Relaxed structures from a DFT study of the aqueous cleavage of the Hf-O bond of HfF3-OHf(OH)3 (a cluster model of HfO2) by HF; 3 further explicit waters

They can include metastable forms and fragments. Learned potentials proposed many of the starting structures.

The reactants' complex (4 F, 10 H, 2 Hf and 7 O atoms, singlet), relaxed in B3LYP-D4 in a continuum of water:
23
pbc="F F F"
O 2.039 -0.638 0.36
Hf 1.146 0.867 -0.683
O 2.708 2.014 -0.911
O 0.044 2.11 0.498
O -0.645 -0.421 -0.658
Hf -1.797 -1.345 0.871
F -3.543 -0.806 0.114
F -2.482 -1.906 2.65
F -1.833 -3.121 0.003
F -1.013 -0.613 -3.443
O 0.21 -1.831 1.716
O -1.603 0.661 1.83
O 0.8 0.72 -2.738
H -0.175 0.006 -3.217
H 3.453 2.567 -1.159
H 0.438 2.9 0.895
H -1.495 0.741 2.79
H 0.363 -1.79 2.673
H 1.009 -1.398 1.252
H 2.931 -0.537 0.721
H -0.96 1.317 1.384
H -0.97 -0.64 -1.556
H 1.374 1.141 -3.392

The products' complex (4 F, 10 H, 2 Hf and 7 O atoms, singlet), relaxed in B3LYP-D4 in a continuum of water:
23
pbc="F F F"
O -1.917 -0.655 0.532
Hf -1.43 1.535 0.115
O -1.007 3.41 -0.226
O -0.684 0.779 -1.637
O -0.184 1.239 1.713
Hf 1.974 -2.065 0.141
F 1.818 -3.802 -0.793
F 2.841 -2.811 1.758
F 0.161 -2.153 1.062
F 3.707 -1.531 -0.679
O 0.893 -1.241 -1.619
O 1.916 0.009 0.888
O -3.427 1.675 0.295
H -1.158 -1.263 0.723
H -0.797 4.329 -0.411
H -0.393 1.408 -2.314
H 2.581 0.672 0.646
H 0.266 -0.429 -1.622
H 0.644 -1.809 -2.364
H -2.515 -1.123 -0.072
H 1.093 0.501 1.249
H -0.507 0.817 2.523
H -3.876 2.508 0.093

An intermediate (4 F, 10 H, 2 Hf and 7 O atoms, singlet), relaxed in B3LYP-D4 in a continuum of water:
23
pbc="F F F"
O 2.379 1.588 0.446
Hf 0.186 1.115 -0.027
O -1.819 0.793 0.178
O 0.246 2.66 -1.293
O 0.526 -0.429 -1.158
Hf -0.046 -2.363 -1.374
F 1.737 -3.17 -1.763
F 0.251 -2.646 0.659
F -1.052 -4.129 -1.361
F -0.464 -2.133 -3.328
O -2.106 -1.573 -0.865
O -0.056 2.56 1.773
O 0.629 -0.304 1.716
H 2.928 1.972 -0.257
H -2.5 1.477 0.118
H 0.504 2.653 -2.224
H 0.721 2.817 2.296
H -2.75 -2.134 -0.406
H -2.131 -0.655 -0.44
H 2.92 0.912 0.887
H -0.775 2.409 2.409
H 0.184 -0.169 2.566
H 0.489 -1.252 1.447

An intermediate (4 F, 10 H, 2 Hf and 7 O atoms, singlet), relaxed in B3LYP-D4 in a continuum of water:
23
pbc="F F F"
O -2.244 1.37 -1.042
Hf -1.393 -0.573 -0.138
O -0.28 -1.97 0.874
O -3.181 -0.766 0.713
O 0.396 0.347 -0.989
Hf 2.435 0.736 -0.376
F 3.086 -0.274 -1.972
F 4.239 0.754 0.471
F 2.575 2.481 -1.308
F 1.637 1.663 1.269
O 2.164 -1.193 0.726
O -0.819 0.837 1.573
O -1.773 -1.632 -1.786
H -3.06 1.732 -0.657
H -0.375 -2.909 0.654
H -3.834 -0.202 1.145
H -0.997 0.538 2.478
H 2.63 -1.341 1.563
H 1.214 -1.559 0.827
H -1.646 2.124 -1.176
H 0.104 1.202 1.563
H 0.273 0.527 -1.936
H -1.15 -1.893 -2.478
